Relaxed structures from a DFT study of BeSe (F-43m); in tension along [110]

They can include metastable forms, forms that only their symmetry keeps from distorting, and reference structures, such as a clean host or a free molecule. Many lattices were held, and may come from another functional.

The crystal (BeSe), relaxed in r2SCAN with its tensile strain held at 1% and its other strains free:
{"group": "Imm2", "cell": {"a": 3.653, "b": 3.69, "c": 5.147}, "sites": [["Be", "2a", 0, 0, 0.9995], ["Se", "2b", 0, 0.5, 0.7505]]}

The crystal (BeSe), relaxed in r2SCAN with its tensile strain held at 2.5% and its other strains free:
{"group": "Imm2", "cell": {"a": 3.652, "b": 3.745, "c": 5.117}, "sites": [["Be", "2a", 0, 0, 0.9987], ["Se", "2b", 0, 0.5, 0.7513]]}

The crystal (BeSe), relaxed in r2SCAN with its tensile strain held at 5% and its other strains free:
{"group": "Imm2", "cell": {"a": 3.651, "b": 3.837, "c": 5.063}, "sites": [["Be", "2a", 0, 0, 0.9977], ["Se", "2b", 0, 0.5, 0.7523]]}

The crystal (BeSe), relaxed in r2SCAN with its tensile strain held at 7.5% and its other strains free:
{"group": "Imm2", "cell": {"a": 3.65, "b": 3.928, "c": 5.01}, "sites": [["Be", "2a", 0, 0, 0.9968], ["Se", "2b", 0, 0.5, 0.7532]]}

The crystal (BeSe), relaxed in r2SCAN with its tensile strain held at 10% and its other strains free:
{"group": "Imm2", "cell": {"a": 3.649, "b": 4.019, "c": 4.955}, "sites": [["Be", "2a", 0, 0, 0.996], ["Se", "2b", 0, 0.5, 0.754]]}

The crystal (BeSe), relaxed in r2SCAN with its tensile strain held at 12.5% and its other strains free:
{"group": "Imm2", "cell": {"a": 3.649, "b": 4.111, "c": 4.9}, "sites": [["Be", "2a", 0, 0, 0.9954], ["Se", "2b", 0, 0.5, 0.7546]]}

The crystal (BeSe), relaxed in r2SCAN with its tensile strain held at 15% and its other strains free:
{"group": "Imm2", "cell": {"a": 3.648, "b": 4.202, "c": 4.844}, "sites": [["Be", "2a", 0, 0, 0.9948], ["Se", "2b", 0, 0.5, 0.7552]]}

The crystal (BeSe), relaxed in r2SCAN with its tensile strain held at 17.5% and its other strains free:
{"group": "Imm2", "cell": {"a": 3.648, "b": 4.293, "c": 4.788}, "sites": [["Be", "2a", 0, 0, 0.9944], ["Se", "2b", 0, 0.5, 0.7556]]}

The crystal (BeSe), relaxed in r2SCAN with its tensile strain held at 20% and its other strains free:
{"group": "Imm2", "cell": {"a": 3.648, "b": 4.385, "c": 4.733}, "sites": [["Be", "2a", 0, 0, 0.9942], ["Se", "2b", 0, 0.5, 0.7558]]}

The crystal (BeSe), relaxed in r2SCAN with its tensile strain held at 22.5% and its other strains free:
{"group": "Imm2", "cell": {"a": 3.647, "b": 4.476, "c": 4.678}, "sites": [["Be", "2a", 0, 0, 0.994], ["Se", "2b", 0, 0.5, 0.756]]}

The crystal (BeSe), relaxed in r2SCAN with its tensile strain held at 27.5% and its other strains free:
{"group": "Imm2", "cell": {"a": 3.645, "b": 4.659, "c": 4.572}, "sites": [["Be", "2a", 0, 0, 0.9939], ["Se", "2b", 0, 0.5, 0.7561]]}

The crystal (BeSe), relaxed in r2SCAN with its tensile strain held at 30% and its other strains free:
{"group": "Imm2", "cell": {"a": 3.644, "b": 4.75, "c": 4.519}, "sites": [["Be", "2a", 0, 0, 0.9939], ["Se", "2b", 0, 0.5, 0.7561]]}

The crystal (BeSe), relaxed in r2SCAN with its tensile strain held at 25% and its other strains free:
{"group": "Imm2", "cell": {"a": 3.646, "b": 4.567, "c": 4.628}, "sites": [["Be", "2a", 0, 0, 0.9941], ["Se", "2b", 0, 0.5, 0.7559]]}

The crystal (BeSe), relaxed in PBEsol with its tensile strain held at 1% and its other strains free:
{"group": "Imm2", "cell": {"a": 3.63, "b": 3.667, "c": 5.114}, "sites": [["Be", "2b", 0, 0.5, 0.9994], ["Se", "2a", 0, 0, 0.7506]]}

The crystal (BeSe), relaxed in PBEsol with its tensile strain held at 2.5% and its other strains free:
{"group": "Imm2", "cell": {"a": 3.629, "b": 3.722, "c": 5.083}, "sites": [["Be", "2b", 0, 0.5, 0.9985], ["Se", "2a", 0, 0, 0.7515]]}

The crystal (BeSe), relaxed in PBEsol with its tensile strain held at 5% and its other strains free:
{"group": "Imm2", "cell": {"a": 3.628, "b": 3.812, "c": 5.027}, "sites": [["Be", "2a", 0, 0, 0.9971], ["Se", "2b", 0, 0.5, 0.7529]]}

The crystal (BeSe), relaxed in PBEsol with its tensile strain held at 7.5% and its other strains free:
{"group": "Imm2", "cell": {"a": 3.627, "b": 3.903, "c": 4.971}, "sites": [["Be", "2a", 0, 0, 0.9959], ["Se", "2b", 0, 0.5, 0.7541]]}

The crystal (BeSe), relaxed in PBEsol with its tensile strain held at 10% and its other strains free:
{"group": "Imm2", "cell": {"a": 3.626, "b": 3.994, "c": 4.913}, "sites": [["Be", "2b", 0, 0.5, 0.9948], ["Se", "2a", 0, 0, 0.7552]]}

The crystal (BeSe), relaxed in PBEsol with its tensile strain held at 12.5% and its other strains free:
{"group": "Imm2", "cell": {"a": 3.627, "b": 4.085, "c": 4.852}, "sites": [["Be", "2a", 0, 0, 0.9937], ["Se", "2b", 0, 0.5, 0.7563]]}

The crystal (BeSe), relaxed in PBEsol with its tensile strain held at 15% and its other strains free:
{"group": "Imm2", "cell": {"a": 3.627, "b": 4.176, "c": 4.79}, "sites": [["Be", "2a", 0, 0, 0.9927], ["Se", "2b", 0, 0.5, 0.7573]]}

The crystal (BeSe), relaxed in PBEsol with its tensile strain held at 17.5% and its other strains free:
{"group": "Imm2", "cell": {"a": 3.628, "b": 4.266, "c": 4.725}, "sites": [["Be", "2b", 0, 0.5, 0.9918], ["Se", "2a", 0, 0, 0.7582]]}

The crystal (BeSe), relaxed in PBEsol with its tensile strain held at 20% and its other strains free:
{"group": "Imm2", "cell": {"a": 3.628, "b": 4.357, "c": 4.659}, "sites": [["Be", "2b", 0, 0.5, 0.9908], ["Se", "2a", 0, 0, 0.7592]]}

The crystal (BeSe), relaxed in PBEsol with its tensile strain held at 22.5% and its other strains free:
{"group": "Imm2", "cell": {"a": 3.629, "b": 4.448, "c": 4.59}, "sites": [["Be", "2a", 0, 0, 0.9898], ["Se", "2b", 0, 0.5, 0.7602]]}

The crystal (BeSe), relaxed in PBEsol with its tensile strain held at 25% and its other strains free:
{"group": "Imm2", "cell": {"a": 3.629, "b": 4.539, "c": 4.519}, "sites": [["Be", "2a", 0, 0, 0.9888], ["Se", "2b", 0, 0.5, 0.7612]]}

The crystal (BeSe), relaxed in PBEsol with its tensile strain held at 30% and its other strains free:
{"group": "Imm2", "cell": {"a": 3.626, "b": 4.72, "c": 4.369}, "sites": [["Be", "2a", 0, 0, 0.9863], ["Se", "2b", 0, 0.5, 0.7637]]}

The crystal (BeSe), relaxed in PBEsol with its tensile strain held at 32.5% and its other strains free:
{"group": "Imm2", "cell": {"a": 3.623, "b": 4.811, "c": 4.29}, "sites": [["Be", "2a", 0, 0, 0.9846], ["Se", "2b", 0, 0.5, 0.7654]]}

The crystal (BeSe), relaxed in PBEsol with its tensile strain held at 27.5% and its other strains free:
{"group": "Imm2", "cell": {"a": 3.627, "b": 4.629, "c": 4.445}, "sites": [["Be", "2b", 0, 0.5, 0.9876], ["Se", "2a", 0, 0, 0.7624]]}

The crystal (BeSe), relaxed in RPBE with its tensile strain held at 1% and its other strains free:
{"group": "Imm2", "cell": {"a": 3.695, "b": 3.733, "c": 5.208}, "sites": [["Be", "2b", 0, 0.5, 0.9995], ["Se", "2a", 0, 0, 0.7505]]}

The crystal (BeSe), relaxed in RPBE with its tensile strain held at 2.5% and its other strains free:
{"group": "Imm2", "cell": {"a": 3.694, "b": 3.788, "c": 5.179}, "sites": [["Be", "2a", 0, 0, 0.9988], ["Se", "2b", 0, 0.5, 0.7512]]}

The crystal (BeSe), relaxed in RPBE with its tensile strain held at 5% and its other strains free:
{"group": "Imm2", "cell": {"a": 3.692, "b": 3.881, "c": 5.132}, "sites": [["Be", "2b", 0, 0.5, 0.9978], ["Se", "2a", 0, 0, 0.7522]]}

The crystal (BeSe), relaxed in RPBE with its tensile strain held at 7.5% and its other strains free:
{"group": "Imm2", "cell": {"a": 3.69, "b": 3.973, "c": 5.081}, "sites": [["Be", "2a", 0, 0, 0.997], ["Se", "2b", 0, 0.5, 0.753]]}

The crystal (BeSe), relaxed in RPBE with its tensile strain held at 10% and its other strains free:
{"group": "Imm2", "cell": {"a": 3.687, "b": 4.066, "c": 5.033}, "sites": [["Be", "2b", 0, 0.5, 0.9964], ["Se", "2a", 0, 0, 0.7536]]}

The crystal (BeSe), relaxed in RPBE with its tensile strain held at 12.5% and its other strains free:
{"group": "Imm2", "cell": {"a": 3.686, "b": 4.158, "c": 4.984}, "sites": [["Be", "2a", 0, 0, 0.9959], ["Se", "2b", 0, 0.5, 0.7541]]}

The crystal (BeSe), relaxed in RPBE with its tensile strain held at 15% and its other strains free:
{"group": "Imm2", "cell": {"a": 3.685, "b": 4.25, "c": 4.935}, "sites": [["Be", "2a", 0, 0, 0.9956], ["Se", "2b", 0, 0.5, 0.7544]]}

The crystal (BeSe), relaxed in RPBE with its tensile strain held at 17.5% and its other strains free:
{"group": "Imm2", "cell": {"a": 3.683, "b": 4.343, "c": 4.886}, "sites": [["Be", "2b", 0, 0.5, 0.9953], ["Se", "2a", 0, 0, 0.7547]]}

The crystal (BeSe), relaxed in RPBE with its tensile strain held at 20% and its other strains free:
{"group": "Imm2", "cell": {"a": 3.682, "b": 4.435, "c": 4.838}, "sites": [["Be", "2a", 0, 0, 0.9952], ["Se", "2b", 0, 0.5, 0.7548]]}

The crystal (BeSe), relaxed in RPBE with its tensile strain held at 22.5% and its other strains free:
{"group": "Imm2", "cell": {"a": 3.68, "b": 4.528, "c": 4.791}, "sites": [["Be", "2b", 0, 0.5, 0.9952], ["Se", "2a", 0, 0, 0.7548]]}

The crystal (BeSe), relaxed in RPBE with its tensile strain held at 27.5% and its other strains free:
{"group": "Imm2", "cell": {"a": 3.677, "b": 4.712, "c": 4.702}, "sites": [["Be", "2a", 0, 0, 0.9956], ["Se", "2b", 0, 0.5, 0.7544]]}

The crystal (BeSe), relaxed in RPBE with its tensile strain held at 30% and its other strains free:
{"group": "Imm2", "cell": {"a": 3.674, "b": 4.805, "c": 4.659}, "sites": [["Be", "2b", 0, 0.5, 0.9959], ["Se", "2a", 0, 0, 0.7541]]}

The crystal (BeSe), relaxed in RPBE with its tensile strain held at 25% and its other strains free:
{"group": "Imm2", "cell": {"a": 3.678, "b": 4.62, "c": 4.748}, "sites": [["Be", "2a", 0, 0, 0.9954], ["Se", "2b", 0, 0.5, 0.7546]]}
